{"compound": "β-Si3N4", "space_group": "P63/m", "system": "interstitial Fe, charge +2, spin 2, about Ci symmetry, nucleus: Si with 4 N at 1.72 to 1.78 Å, 3.47 Å from the atom with the most spin, mean of 2 alike, the highest in isotropic coupling's size of 3 such", "method": "PBEsol on HSE06 geometries", "remark": "the isotropic part lacks core polarization", "isotropic ²⁹Si hyperfine coupling a [MHz]": 0.61, "axial ²⁹Si hyperfine coupling b (A∥ = a + 2b) [MHz]": -0.31}
{"compound": "sinoite (Si2N2O)", "system": "C-on-N substitution (CN), charge 0, spin 1/2, about C1 symmetry, nucleus: Si with 1 O at 1.63 Å, 2 N at 1.72 to 1.73 Å and 1 C at 1.80 Å, 1.8 Å from the atom with the most spin, mean of 2 alike", "method": "DD-PBE0 on HSE06 geometries", "remark": "the isotropic part lacks core polarization", "isotropic ²⁹Si hyperfine coupling a [MHz]": 38.3, "axial ²⁹Si hyperfine coupling b (A∥ = a + 2b) [MHz]": -1.16}
{"compound": "Si-I", "system": "complex of Co in an interstitial position and substitutional Ge (Co_i–Ge_Si), charge +1, spin 1, about C2v symmetry, nucleus: Si with 3 Si at 2.35 to 2.39 Å, 1 Ge at 2.43 Å and 1 Co at 2.44 Å, 2.44 Å from the atom with the most spin, mean of 2 alike", "method": "PBEsol on HSE06 geometries", "remark": "the isotropic part lacks core polarization", "isotropic ²⁹Si hyperfine coupling a [MHz]": -4.30, "axial ²⁹Si hyperfine coupling b (A∥ = a + 2b) [MHz]": 2.05}
{"compound": "low quartz (SiO2)", "system": "complex of a Sn-on-Si substitution and a C-on-Si substitution (SnSi–CSi), charge +1, spin 1/2, about C1 symmetry, nucleus: Si with 4 O at 1.61 to 1.62 Å, 4.16 Å from the atom with the most spin", "method": "PBEsol on HSE06 geometries", "remark": "the isotropic part lacks core polarization", "isotropic ²⁹Si hyperfine coupling a [MHz]": -0.53, "axial ²⁹Si hyperfine coupling b (A∥ = a + 2b) [MHz]": -0.39}
{"compound": "zircon-type HfSiO4", "system": "O vacancy (VO), charge -1, spin 1/2, about Cs symmetry, nucleus: Si with 4 O at 1.59 to 1.64 Å, 3.16 Å from the atom with the most spin", "method": "PBEsol on HSE06 geometries", "remark": "this charge is never the stable one; the isotropic part lacks core polarization", "isotropic ²⁹Si hyperfine coupling a [MHz]": -25.7, "axial ²⁹Si hyperfine coupling b (A∥ = a + 2b) [MHz]": -1.88}
{"compound": "4H-SiC", "space_group": "P63mc", "system": "N on C's site next to interstitial H, 4H polytype, charge +1, spin 1/2, on the quasi-cubic site of C, about Cs symmetry, nucleus: Si with 4 C at 1.87 to 1.89 Å, 2.46 Å from the atom with the most spin", "method": "DD-PBE0 on HSE06 geometries", "remark": "this charge is never the stable one; the isotropic part lacks core polarization", "isotropic ²⁹Si hyperfine coupling a [MHz]": -23.7, "axial ²⁹Si hyperfine coupling b (A∥ = a + 2b) [MHz]": -1.86}